| Compound | Case | Functional | Remark | Result |
|---|---|---|---|---|
| otherwise hydrogen-terminated Ge(110) surface | band of the bend of GeH bonded to three Ge (4 modes per cell) at the reacting site after the step GeH4(g) → GeH3* + H* (at two bonded surface atoms (bare Ge and bare Ge)), 1.4 nm² per periodic cell | r2SCAN+rVV10 | not checked against measurements; this method's intensities are noisy on Si and Ge, and weak ones by twofold or more; the product may have lower forms | out-of-plane IR intensity per cell 3.0 km/mol |
| NH$_2$/H-terminated Si(100)-(2×1) (one of each per dimer, all NH$_2$ on the same side of the dimer row) | band of the antisymmetric N-H stretch of NH2 bonded to Si (the higher in wavenumber of 2 such; one mode per cell) at the reacting site after the step N-H* + MoO2Cl2 → N-MoO2Cl* + HCl, 1.2 nm² per periodic cell | DFT-PBEsol | not checked against measurements; the product may have lower forms | out-of-plane IR intensity per cell 1.1 km/mol |
| α-cristobalite SiO2(101) with 4.9 single silanols per nm² | band of the twist of CH2 bonded to C and Si (mixed with the rock of CH3 bonded to C; the lower in wavenumber of 2 such; one mode per cell) at the reacting site after the step O-H* + Si(nPr)(OMe)3 → O-Si(nPr)(OMe)2* + MeOH, 1.6 nm² cell | rev-vdW-DF2 | not checked against measurements; the product may have lower forms | out-of-plane IR intensity per cell 3.4 km/mol |
| (0001) surface of β-Si$_3$N$_4$ bearing 6.0 NH$_2$ and 6.0 NH per square nanometer | band of the Si-N stretch of NH2 bonded to Si (mixed with the motion of the slab's own bonds; one mode per cell) at the reacting site after the step N-H* + Hf(NMe2)4 → N-Hf(NMe2)3* + HNMe2, 1.5 nm² per periodic cell | DFT-PBEsol | not checked against measurements; the product may have lower forms; rough, from few k-points | IR intensity per cell summed over both in-plane directions 170 km/mol |
| fluorinated monoclinic HfO2(-111), with 18.3 F per nm² | band of the antisymmetric Hf-F stretch of F bonded to three Hf (mixed with the Hf-F stretch of F bonded to two Hf; 3 modes per cell), 1.3 nm² cell | DFT-PBEsol | not checked against measurements | out-of-plane IR intensity per cell 4.4 km/mol |
| hydroxylated α-Al2O3(0001), with 15.3 bridging OH per nm² | band of the O-H stretch of hydrogen-bonded OH bonded to two Al (the lower in wavenumber of 2 such; one mode per cell) at the reacting site after the step O-H* + Hf(MeCp)2Me(OMe) → O-Hf(MeCp)2(OMe)* + CH4, 1.4 nm² cell | rev-vdW-DF2 | not checked against measurements; the product may have lower forms | out-of-plane IR intensity per cell 220 km/mol |